Computed values

Within HSE06 on r²SCAN geometries, an In atom (neighbours O at 2.14, 2.14, 2.15, 2.18 and 2.22 Å; nearest metal Zn at 3.02 Å; 4.5 Å from the defect) at an O vacancy (charge +1; the missing O was bonded to 3 In and 1 Zn; nearest metals In at 2.1 Å, In at 2.3 Å, Zn at 2.6 Å, In at 2.7 Å and Zn at 2.9 Å) in amorphous In-Ga-Zn oxide (In:Ga:Zn = 3:1:1) (remark: a learned potential made the glass; it may ionize in a larger cell; this form is never the stable one in HSE06) is found to have a s-projected atomic spin population (PAW sphere) of 0.006 electrons, a p-projected spin density integrated over the atomic PAW sphere of 0.000 electrons and a d spin density integrated over the atom's PAW sphere of 0.000 electrons. Within DFT-r2SCAN, an H atom (neighbours Zn at 1.72 Å (which has 5 O), Ga at 1.95 Å (4 O); nearest O at 2.28 and 2.29 Å) with the most spin in its sphere at interstitial H (charge 0; as H on metal; nearest metals Zn at 1.7 Å, Ga at 1.9 Å, Ga at 2.7 Å, Zn at 2.9 Å and Ga at 2.9 Å) in amorphous Ga-Zn oxide (Ga:Zn = 1:2) (remark: a learned potential made the glass; the structure isn't a minimum in HSE06; this form is never the stable one in HSE06) is found to have a s-projected atomic spin population (PAW sphere) of 0.224 electrons. An In atom (neighbours O at 2.12, 2.15, 2.19, 2.24 and 2.51 Å; nearest metal Ga at 2.97 Å; 3.71 Å from the defect) at an O vacancy (charge +1; the missing O was bonded to 1 In and 2 Ga; nearest metals Ga at 1.7 Å, In at 1.9 Å, Ga at 2.3 Å, In at 2.7 Å and Ga at 3.5 Å) in amorphous oxide of In and Ga in the atomic ratio 1:2 was studied in HSE06 on r²SCAN geometries (remark: a learned potential made the glass; this form is never the stable one in HSE06), where its s-projected atomic spin population (PAW sphere) equals 0.031 electrons, its p-projected spin density integrated over the atomic PAW sphere equals 0.016 electrons and its d spin density integrated over the atom's PAW sphere equals 0.006 electrons. Within DFT-r2SCAN, an In atom (neighbours O at 2.09, 2.10, 2.12 and 2.40 Å; nearest metal Ga at 3.17 Å; 2.31 Å from the defect) with the most spin in its sphere at an O vacancy (charge +1; the missing O was bonded to 3 In; nearest metals In at 2.2 Å, In at 2.3 Å, In at 3.0 Å, Zn at 3.2 Å and In at 3.7 Å) in low-density non-crystalline InGaZnO<sub>4</sub> (mass density 4.75 g/cm³) (remark: a learned potential made the glass; this form is never the stable one in HSE06) is found to have a s-projected atomic spin population (PAW sphere) of 0.064 electrons, a p-projected spin density integrated over the atomic PAW sphere of 0.029 electrons and a d spin density integrated over the atom's PAW sphere of 0.007 electrons. A Ga atom (neighbours O at 1.83, 1.86, 1.88 and 1.89 Å; nearest metal Ga at 2.85 Å; 1.79 Å from the defect) at an O vacancy (charge +1; the missing O was bonded to 3 Ga; nearest metals Ga at 1.8 Å, Ga at 1.8 Å, Ga at 1.9 Å, Ga at 3.4 Å and Ga at 3.5 Å) in non-crystalline Ga<sub>2</sub>O<sub>3</sub> was studied in DFT-r2SCAN (remark: a learned potential made the glass; this form is never the stable one in HSE06), where its s-projected atomic spin population (PAW sphere) equals 0.002 electrons, its p-projected spin density integrated over the atomic PAW sphere equals 0.004 electrons and its d spin density integrated over the atom's PAW sphere equals 0.006 electrons. Within LAK on r²SCAN geometries, an O atom (neighbours Ga at 1.83 Å (which has 4 O), Zn at 1.95 Å (4 O), Zn at 2.11 Å (5 O); 2.41 Å from the defect) with the most spin in its sphere at interstitial H (charge 0; as H on metal; nearest metals Zn at 1.7 Å, Zn at 1.8 Å, Ga at 3.1 Å, Ga at 3.2 Å and Zn at 3.7 Å) in amorphous In-Ga-Zn-O (In:Ga:Zn = 1:1:4) (remark: a learned potential made the glass; the structure isn't a minimum in HSE06; this form is never the stable one in HSE06) is found to have a s-projected atomic spin population (PAW sphere) of 0.005 electrons and a p-projected spin density integrated over the atomic PAW sphere of 0.184 electrons. Within HSE06 on r²SCAN geometries, an In atom (neighbours O at 2.05, 2.13, 2.15, 2.17, 2.23 and 2.63 Å; nearest metal Ga at 3.12 Å; 3.2 Å from the defect) at interstitial H (charge 0; as H on metal; nearest metals Zn at 1.8 Å, Ga at 2.2 Å, In at 3.2 Å, In at 3.3 Å and Ga at 3.3 Å) in amorphous In-Ga-Zn-O (In:Ga:Zn = 1:2:1) (remark: a learned potential made the glass; the structure isn't a minimum in HSE06; this form is never the stable one in HSE06) is found to have a s-projected atomic spin population (PAW sphere) of -0.001 electrons, a p-projected spin density integrated over the atomic PAW sphere of -0.001 electrons and a d spin density integrated over the atom's PAW sphere of 0.000 electrons. Within HSE06 on r²SCAN geometries, an H atom (neighbours Zn at 1.79 Å (which has 3 O), In at 1.96 Å (4 O), In at 2.42 Å (5 O); nearest O at 2.84 and 2.85 Å) at an O vacancy holding two H (charge +1; as two H on metals; the missing O was bonded to 3 In and 1 Zn; nearest metals In at 2.0 Å, Zn at 2.1 Å, In at 2.3 Å, In at 2.5 Å and Zn at 3.6 Å) in amorphous In-Ga-Zn-O (In:Ga:Zn = 2:1:2) (remark: a learned potential made the glass; the structure isn't a minimum in HSE06; this form is never the stable one in HSE06) is found to have a s-projected atomic spin population (PAW sphere) of 0.022 electrons. Within HSE06 on r²SCAN geometries, an In atom (neighbours O at 2.07, 2.14, 2.15 and 2.22 Å; nearest metal Ga at 3.05 Å; 2.13 Å from the defect) with the most spin in its sphere at an O vacancy (charge +1; the missing O was bonded to 4 In; nearest metals In at 2.1 Å, In at 2.2 Å, In at 2.4 Å, In at 2.5 Å and Ga at 3.4 Å) in amorphous oxide of In and Ga in the atomic ratio 2:1 (remark: a learned potential made the glass; it may ionize in a larger cell; this form is never the stable one in HSE06) is found to have a s-projected atomic spin population (PAW sphere) of 0.056 electrons, a p-projected spin density integrated over the atomic PAW sphere of 0.031 electrons and a d spin density integrated over the atom's PAW sphere of 0.007 electrons. An O atom (neighbours Ga at 1.82 Å (which has 3 O), In at 2.08 Å (5 O), In at 2.14 Å (6 O); 3.2 Å from the defect) at an O vacancy holding one H (charge 0; as H on metal; the missing O was bonded to 1 In, 1 Ga and 1 Zn; nearest metals Zn at 1.8 Å, Ga at 1.8 Å, In at 2.5 Å, Ga at 3.1 Å and Zn at 3.2 Å) in amorphous In-Ga-Zn oxide (In:Ga:Zn = 1:3:2) was studied in HSE06 on r²SCAN geometries (remark: a learned potential made the glass; this form is never the stable one in HSE06), where its s-projected atomic spin population (PAW sphere) equals 0.006 electrons and its p-projected spin density integrated over the atomic PAW sphere equals 0.043 electrons. Within LAK on r²SCAN geometries, an In atom (neighbours O at 2.00, 2.15, 2.19, 2.20 and 2.26 Å; nearest metal Zn at 2.92 Å; 2.2 Å from the defect) at an O vacancy (charge +1; the missing O was bonded to 3 In and 1 Zn; nearest metals Zn at 1.8 Å, In at 2.2 Å, In at 2.3 Å, In at 2.5 Å and In at 3.6 Å) in amorphous In-Ga-Zn-O (In:Ga:Zn = 5:1:3) (remark: a learned potential made the glass; it may ionize in a larger cell; this form is never the stable one in HSE06) is found to have a s-projected atomic spin population (PAW sphere) of 0.018 electrons, a p-projected spin density integrated over the atomic PAW sphere of 0.026 electrons and a d spin density integrated over the atom's PAW sphere of 0.012 electrons. A Ga atom (neighbours O at 1.79, 1.85 and 1.87 Å; nearest metal Ga at 2.60 Å; 1.61 Å from the defect) with the most spin in its sphere at an O vacancy (charge +1; the missing O was bonded to 3 Ga; nearest metals Ga at 1.6 Å, Ga at 1.9 Å, Ga at 2.7 Å, Zn at 3.2 Å and Zn at 3.2 Å) in amorphous oxide of Ga and Zn in the atomic ratio 1:1 was studied in DFT-r2SCAN (remark: a learned potential made the glass; this form is never the stable one in HSE06), where its s-projected atomic spin population (PAW sphere) equals 0.051 electrons, its p-projected spin density integrated over the atomic PAW sphere equals 0.094 electrons and its d spin density integrated over the atom's PAW sphere equals 0.018 electrons.